First-principles data

Q: What does transition-state theory on RPBE//r2SCAN+rVV10 give for the reaction O-H* + O-Si(OH)3* → (O)2Si(OH)2* + H2O (condensation; following O-H* + SiCl4 → O-SiCl3* + HCl and then O-SiCl3* + H2O → O-SiCl2(OH)* + HCl and then O-SiCl2(OH)* + H2O → O-SiCl(OH)2* + HCl and then O-SiCl(OH)2* + H2O → O-Si(OH)3* + HCl; the grafted Si is bonded to one O of the surface) on a-SiO₂ at a surface coverage of 4.1 OH/nm² (periodic cell with a 1.45 nm² cross section) (remark: not checked against measurements; one patch of a glass that a learned potential made; this method's largest rise lies between other states)?
A: The log10 of the first-order rate constant for barrier crossing in 1/s at 100 °C is -4.0, the log10 of the first-order rate constant for barrier crossing in 1/s at 200 °C is -0.7, the log10 of the first-order rate constant for barrier crossing in 1/s at 300 °C is 1.4 and the log10 of the first-order rate constant for barrier crossing in 1/s at 400 °C is 3.0.

Task: estimate the transition-state theory on r2SCAN+rVV10 result for the etch step (*N)Si(OH)3 + H2O(g) + H2O(g) → *NH + H2O(g) + Si(OH)4(g) (H2O breaking the last Si-N back bond, with a second H2O as the proton's relay; once the site has reacted with 2 H2O) on amorphous Si3N4 with 4.3 NH2 and 4.3 NH per nm² (at the Si that starts bonded to O at 1.63, O at 1.64, O at 1.64 and N at 1.71 Å, whose 1.71 Å bond breaks, 1.16 nm² cell) (remark: this method missed its lab check on barriers; its edge-sharing tetrahedra may be unusually reactive; one patch of a glass that a learned potential made; one site of one small amorphous model; the surface is metastable, as it has a lower form).
Answer: log₁₀[k(25 °C)/s⁻¹] for reaction from the adsorbed complex -16.5, log₁₀[k(250 °C)/s⁻¹] for reaction from the adsorbed complex -4.7 and log₁₀[k(600 °C)/s⁻¹] for reaction from the adsorbed complex 1.6